DFT results

PBEsol predicts that Sr4CaCd in P4/mmm has an E_f of -0.10 eV per atom. r2SCAN gives MoPdNi2Ge2 in No. 99 an E_f of -0.23 eV per atom. WC predicts that BAl2Sb2As in P3m1 has an E_f of 0.27 eV per atom. HSE06 gives PbHgTe2 in No. 12 (remark: doubtful: it includes the strain energy of another functional's geometry) an E_f of -0.24 eV per atom. HSE06 gives MoGaO2 in No. 166 (remark: doubtful: it includes the strain energy of another functional's geometry) an E_f of -1.30 eV per atom. rev-vdW-DF2 predicts that MnOsSe2 in No. 115 has an E_f of -0.02 eV per atom. PBEsol predicts that SnSiGe2 in No. 25 has an E_f of 0.08 eV per atom. r2SCAN gives CaGe2O5 in No. 2 an E_f of -2.32 eV per atom. r2SCAN predicts that InScGe2O7 in No. 5 has an E_f of -2.33 eV per atom. PBEsol predicts that BaCaSc4O8 in F-43m has an E_f of -3.38 eV per atom. r2SCAN gives Na2PdS2 in No. 36 an E_f of -1.01 eV per atom. r²SCAN+rVV10 predicts that Pb5Se2I6 in No. 12 has an E_f of -0.88 eV per atom.